1. tetragonal pentamolybdenum trisilicide, (100) surface: r²SCAN work function Φ 4.07 eV
2. Fe3 Ir4 (I4/mmm, no. 139), (001) surface: r²SCAN work function Φ 5.25 eV
3. Ta2CrB6 (P6/mmm), (0001) surface: r²SCAN work function Φ 4.01 eV
4. Ge4 La3 Pd4 (Immm, no. 71), (107) surface: r²SCAN work function Φ 3.68 eV
5. As1 Pd1 Se1 (P2₁3, no. 198), (100) surface: GGA-PBEsol work function Φ 4.91 eV
6. Hf3ZrN4 (P63/mmc), (10-12) surface: r²SCAN work function Φ 2.72 eV
7. V4 Zn5 (I4/mmm, no. 139), (110) surface: r²SCAN work function Φ 4.23 eV
8. Ba2 S4 Ta1 (I4/mmm, no. 139), (110) surface: r²SCAN+rVV10 work function Φ 3.68 eV
9. Hf2 N1 Sn1 Zr1 (Cmcm, no. 63), (011) surface: r²SCAN work function Φ 3.57 eV
10. B6 Nb1 Ta4 (Cmmm, no. 65), (111) surface: r²SCAN work function Φ 4.32 eV
11. Ga1 Pt1 Sm1 (Pnma, no. 62), (100) surface: r²SCAN work function Φ 2.61 eV
12. triiron silicide (Fm-3m, no. 225), (331) surface: r²SCAN work function Φ 4.34 eV
13. B4 C4 Ta7 (Immm, no. 71), (001) surface: r²SCAN work function Φ 3.08 eV
14. As10Se3 (R-3m), (0001) surface: r²SCAN+D4 work function Φ 4.34 eV
15. Hf3 Si4 Zr2 (P4₁2₁2, no. 92), (110) surface: r²SCAN work function Φ 4.34 eV
16. Nb5GaSb2 (I4/mcm), (001) surface: r²SCAN work function Φ 3.84 eV